First-principles data

Formula, Space group, Case, Method, Remark, Result
rhombohedral Li3Al2, R-3m, geometry optimized at the r²SCAN level, PBEsol + Boltzmann transport with a constant mean free path, the same calculation in r2SCAN missed its lab check, apparent carrier concentration from the magnitude of the mean Hall coefficient at 295 K 1.66 ×10²² cm⁻³; carrier Hall mobility normalised to a mean free path of 1 nm at 295 K 2.24 cm²/Vs
B2 TiOs, -, geometry optimized at the r²SCAN level, r2SCAN + spin-orbit coupling + Boltzmann transport with a constant mean free path, the same calculation in r2SCAN missed its lab check, apparent carrier concentration from the magnitude of the mean Hall coefficient at 295 K 2.39 ×10²² cm⁻³; carrier Hall mobility normalised to a mean free path of 1 nm at 295 K 1.09 cm²/Vs
hexagonal Zr3O, P6_322, geometry optimized at the r²SCAN level, HSE06 + Boltzmann transport with a constant mean free path, the same calculation in r2SCAN missed its lab check; so anisotropic that a polycrystal's value can lie far from the mean, apparent carrier concentration from the magnitude of the mean Hall coefficient at 295 K 5.30 ×10²² cm⁻³; carrier Hall mobility normalised to a mean free path of 1 nm at 295 K 0.520 cm²/Vs
Mg2Au, Pnma, "r2SCAN structure, axes b < a < c", r2SCAN + spin-orbit coupling + Boltzmann transport with a constant mean free path, the same calculation in r2SCAN missed its lab check, apparent carrier concentration from the magnitude of the mean Hall coefficient at 295 K 7.92 ×10²² cm⁻³; carrier Hall mobility normalised to a mean free path of 1 nm at 295 K 0.688 cm²/Vs
AlB2-type tantalum diboride, -, geometry optimized at the r²SCAN level, r2SCAN + Boltzmann transport with a constant mean free path, this method missed its lab check, apparent carrier concentration from the magnitude of the mean Hall coefficient at 295 K 5.53 ×10²² cm⁻³; carrier Hall mobility normalised to a mean free path of 1 nm at 295 K 1.97 cm²/Vs
orthorhombic yttrium tritelluride, Cmcm, "r2SCAN-relaxed structure, a < c < b", r2SCAN + spin-orbit coupling + Boltzmann transport with a constant mean free path, "the same calculation in r2SCAN missed its lab check; without dispersion, so weakly bound layers or chains may lie too far apart; so anisotropic that a polycrystal's value can lie far from the mean; numerically unsure, as it hardly conducts in one direction", apparent carrier concentration from the magnitude of the mean Hall coefficient at 295 K 1.11 ×10²² cm⁻³
tetragonal BaCu2Sb2, P4/nmm, geometry optimized at the r²SCAN level, HSE06 + Boltzmann transport with a constant mean free path, the same calculation in r2SCAN missed its lab check; so anisotropic that a polycrystal's value can lie far from the mean, apparent carrier concentration from the magnitude of the mean Hall coefficient at 295 K 1.10 ×10²² cm⁻³; carrier Hall mobility normalised to a mean free path of 1 nm at 295 K 2.85 cm²/Vs
V5SiB2 T2 phase, -, geometry optimized at the r²SCAN level, LAK + Boltzmann transport with a constant mean free path, the same calculation in r2SCAN missed its lab check, apparent carrier concentration from the magnitude of the mean Hall coefficient at 295 K 1.45 ×10²² cm⁻³; carrier Hall mobility normalised to a mean free path of 1 nm at 295 K 2.56 cm²/Vs
CaAl2Ge2, P-3m1, r2SCAN structure, r2SCAN + spin-orbit coupling + Boltzmann transport with a constant mean free path, "the same calculation in r2SCAN missed its lab check; its Fermi surface is small, so slight doping could change this greatly; the mean Hall coefficient's sign depends on the scattering that is assumed; so anisotropic that a polycrystal's value can lie far from the mean", apparent carrier concentration from the magnitude of the mean Hall coefficient at 295 K 0.112 ×10²² cm⁻³; carrier Hall mobility normalised to a mean free path of 1 nm at 295 K 2.69 cm²/Vs
orthorhombic Pt3Si, Pnma, "r2SCAN cell and atomic positions, with b > a > c", PBEsol + Boltzmann transport with a constant mean free path, the same calculation in r2SCAN missed its lab check, apparent carrier concentration from the magnitude of the mean Hall coefficient at 295 K 1.16 ×10²² cm⁻³; carrier Hall mobility normalised to a mean free path of 1 nm at 295 K 1.86 cm²/Vs
tetragonal SrHg2In2, I4/mmm, geometry optimized at the r²SCAN level, r2SCAN + spin-orbit coupling + Boltzmann transport with a constant mean free path, the same calculation in r2SCAN missed its lab check, apparent carrier concentration from the magnitude of the mean Hall coefficient at 295 K 3.64 ×10²² cm⁻³; carrier Hall mobility normalised to a mean free path of 1 nm at 295 K 1.06 cm²/Vs
tetragonal SrPd2As2, I4/mmm, geometry optimized at the r²SCAN level, r2SCAN + spin-orbit coupling + Boltzmann transport with a constant mean free path, the same calculation in r2SCAN missed its lab check, apparent carrier concentration from the magnitude of the mean Hall coefficient at 295 K 19.2 ×10²² cm⁻³; carrier Hall mobility normalised to a mean free path of 1 nm at 295 K 0.218 cm²/Vs
Pd3P, Pnma, "r2SCAN structure, axes c < a < b", LAK + Boltzmann transport with a constant mean free path, the same calculation in r2SCAN missed its lab check, apparent carrier concentration from the magnitude of the mean Hall coefficient at 295 K 7.41 ×10²² cm⁻³; carrier Hall mobility normalised to a mean free path of 1 nm at 295 K 0.473 cm²/Vs
LiHg3, P63/mmc, r2SCAN structure, r2SCAN + Boltzmann transport with a constant mean free path, this method missed its lab check, apparent carrier concentration from the magnitude of the mean Hall coefficient at 295 K 4.75 ×10²² cm⁻³; carrier Hall mobility normalised to a mean free path of 1 nm at 295 K 0.991 cm²/Vs
LuNiBC, P4/nmm, r2SCAN structure, r2SCAN + Boltzmann transport with a constant mean free path, this method missed its lab check, apparent carrier concentration from the magnitude of the mean Hall coefficient at 295 K 1.57 ×10²² cm⁻³; carrier Hall mobility normalised to a mean free path of 1 nm at 295 K 1.69 cm²/Vs
LaNi2AsN, Cmcm, "r2SCAN structure, axes a < c < b", PBEsol + Boltzmann transport with a constant mean free path, the same calculation in r2SCAN missed its lab check, apparent carrier concentration from the magnitude of the mean Hall coefficient at 295 K 7.09 ×10²² cm⁻³; carrier Hall mobility normalised to a mean free path of 1 nm at 295 K 0.596 cm²/Vs